r²SCAN predicts that Ca2AlTiSi2O9F [P1] (at 600 K) has a lattice thermal conductivity within one 100 nm grain (a) of 2.6 W/(m K), a lattice thermal conductivity within one 100 nm grain (b) of 2.4 W/(m K) and a lattice thermal conductivity within one 100 nm grain (c) of 1.7 W/(m K).
HSE06 with spin–orbit coupling predicts that mobile electrons in LiSr3SbO6 [R-3c] has a Seebeck coefficient at 300 K (doping 1e+18 per cm³) of -378 μV/K, a Seebeck coefficient at 300 K (doping 1e+19 per cm³) of -190 μV/K and a Seebeck coefficient at 300 K (doping 1e+20 per cm³) of -58 μV/K.
r²SCAN+U predicts that BaCr2(P2O7)2 [P-1] (at 300 K) has a cubic forces at classical thermal displacements percent of harmonic of 12, a four phonon percent of heat carrying phonons scattering of 9 and a tunnelling percent of conductivity of 6.
r²SCAN with spin–orbit coupling gives electrons in CaNbF7 [P21/m] (remark: The electrons are so heavy that they may hop rather than move in bands, which the calculation assumes) a highest power factor over relaxation time (300 K) of 6.7 ×10¹⁰ W/(m K² s), a highest power factor over relaxation time (600 K) of 5.4 ×10¹⁰ W/(m K² s) and a highest power factor over relaxation time (900 K) of 4.1 ×10¹⁰ W/(m K² s).
HSE06 with spin–orbit coupling predicts that hole transport in Cu2HgSiTe3S [Cm] has a Seebeck coefficient at 600 K (doping 1e+18 per cm³) of 493 μV/K, a Seebeck coefficient at 600 K (doping 1e+19 per cm³) of 303 μV/K, a Seebeck coefficient at 600 K (doping 1e+20 per cm³) of 156 μV/K and a Seebeck coefficient at 600 K (doping 1e+21 per cm³) of 82 μV/K.
r²SCAN predicts that PrRuGe [P4/nmm] has a phonon energy below which half of the resistivity at 77 K lies of 11 meV.
r²SCAN predicts that SmPd2Al3 [P6/mmm] has a resistivity rise at 300 K of 0.36 % per K, a resistivity at 77 K of 2.4 μΩ cm, a resistivity of 8nm wire along best of three axes at 300 K of 24 μΩ cm, a current weighted mean free path at 300 K of 10 nm, a Drude lifetime at 300 K of 11 fs and an electronic thermal conductivity by Wiedemann Franz at 300 K of 49 W/(m K).
r²SCAN gives CrSbTe [P213] (at 600 K) a median free path (heat carriers) of 60 nm, a median speed (heat carriers) of 2.0 km/s and a median lifetime (heat carriers) of 31 ps.
r²SCAN gives ordered Mg0.5Cd0.5O [R-3m] (at 300 K) a frequency below which heat is carried (50%) of 94 cm-1 and a frequency below which heat is carried (90%) of 308 cm-1.
r²SCAN with spin–orbit coupling predicts that electrons in Cs2TiCl6 [Fm-3m] has a Seebeck coefficient at 600 K (doping 1e+18 per cm³) of -803 μV/K, a Seebeck coefficient at 600 K (doping 1e+19 per cm³) of -605 μV/K, a Seebeck coefficient at 600 K (doping 1e+20 per cm³) of -406 μV/K and a Seebeck coefficient at 600 K (doping 1e+21 per cm³) of -209 μV/K.
r²SCAN gives Ta2Ge [I4/mcm] a resistivity rise at 300 K of 0.35 % per K, a resistivity at 77 K of 11 μΩ cm, a resistivity of 8nm wire along best of three axes at 300 K of 52 μΩ cm, a current weighted mean free path at 300 K of 3.0 nm, a Drude lifetime at 300 K of 6.1 fs and an electronic thermal conductivity by Wiedemann Franz at 300 K of 13 W/(m K).
r²SCAN predicts that La2Pd2O7 [Fd-3m] has a vibrational free energy (50 K) of 62 meV/atom, a vibrational free energy (100 K) of 60 meV/atom, a vibrational free energy (200 K) of 51 meV/atom, a vibrational free energy (298 K) of 34 meV/atom, a vibrational free energy (600 K) of -56 meV/atom and a vibrational free energy (1000 K) of -231 meV/atom.
r²SCAN predicts that EuCO3 [Pnma] (at 300 K) has a median free path (heat carriers) of 18 nm, a median speed (heat carriers) of 2.3 km/s and a median lifetime (heat carriers) of 7.1 ps.
r²SCAN gives Sc3NiPd2 [P4/mmm] a highest phonon energy of 35 meV.
r²SCAN with spin–orbit coupling predicts that LaAgTeS [R-3m] has a undoped carriers of each sign (900 K) of 4.1e+15 per cm³.
r²SCAN predicts that Pd2B [Pnnm] has a mean linear thermal expansion (1000 K) of 11.1 ppm/K.
r²SCAN predicts that ordered Hg0.25Cd0.75Te [P-4m2] has a mean electronic permittivity of 8.80, a mean static permittivity of 13.0, a mean polar phonon of 16 meV and a mean phonon of 12 meV.
r²SCAN predicts that MgP2 [P43212] (remark: signs depend on the cell's orientation) has a piezoelectric strain coefficient (d14) of 0.5 pC/N.
r²SCAN+U and HSE06 gives CaInMoF6 [P-31c] a strongest infrared line of 417 cm-1, a strongest infrared line's intensity of 932 km/mol, a total infrared intensity of 2591 km/mol and a highest polar longitudinal frequency of 510 cm-1.
r²SCAN predicts that SrCu2SiS4 [I-42m] has a highest phonon frequency of 552 cm-1, a highest longitudinal phonon frequency at gamma of 552 cm-1, a mean phonon frequency of 211 cm-1, a Debye temperature of the mean phonon frequency of 405 K, a widest phonon gap of 106 cm-1 and a zero point energy of 39.3 meV/atom.
HSE06 with spin–orbit coupling gives mobile electrons in alphaII-vanadyl phosphate a Seebeck coefficient at 900 K (doping 1e+18 per cm³) of -823 μV/K, a Seebeck coefficient at 900 K (doping 1e+19 per cm³) of -624 μV/K, a Seebeck coefficient at 900 K (doping 1e+20 per cm³) of -426 μV/K and a Seebeck coefficient at 900 K (doping 1e+21 per cm³) of -230 μV/K.
r²SCAN with spin–orbit coupling predicts that mobile electrons in ThCu2Si2 [I4/mmm] (remark: The undoped crystal's own electrons and holes change the coefficient by 10 μV/K or more up to 10²¹ per cm³ at 300 K, up to 10²¹ at 600 K and up to 10²¹ at 900 K, and the second set's often at heavier doping and lower temperature too. Those values, of which some even have their sign reversed, hang on the overlap, and on giving electrons and holes the same relaxation time. r2SCAN can close a real gap) has a Seebeck coefficient at 600 K (doping 1e+18 per cm³) of 2 μV/K, a Seebeck coefficient at 600 K (doping 1e+19 per cm³) of 2 μV/K, a Seebeck coefficient at 600 K (doping 1e+20 per cm³) of 2 μV/K and a Seebeck coefficient at 600 K (doping 1e+21 per cm³) of -4 μV/K.
HSE06 with spin–orbit coupling predicts that BaCuScTeSe2 [Cmcm] has a undoped carriers of each sign (600 K) of 4.3e+15 per cm³ and a undoped carriers of each sign (900 K) of 1.8e+17 per cm³.
r²SCAN+rVV10 gives BaLaCuTe3 [Pnma] (at 300 K) a lattice thermal conductivity (a) of 0.93 W/(m K), a lattice thermal conductivity (b) of 1.8 W/(m K) and a lattice thermal conductivity (c) of 0.77 W/(m K).